Computed values

binary-encounter-Bethe (BEB) theory on Hartree-Fock orbitals with an ωB97M-V threshold predicts that gaseous MgCl(OiPr) (name: chloro(isopropoxo)magnesium) (remark: not checked against measurements) has a total electron-impact ionization cross section at 70 eV of 15.5 Å², a total electron-impact ionization cross section at 100 eV of 15.0 Å², a total electron-impact ionization cross section at 200 eV of 11.8 Å², a total electron-impact ionization cross section at 500 eV of 6.91 Å² and a total electron-impact ionization cross section at 1000 eV of 4.17 Å².
r²SCAN-D4//ωB97X-D3(BJ) predicts that the gas-phase dissociative ionization e⁻ + C6F12O → i-C3F7 + CF3CF2CO⁺ + 2 e⁻ (parent molecule: perfluoro(2-methyl-3-pentanone)) has a thermochemical threshold energy at 0 K of 11.64 eV.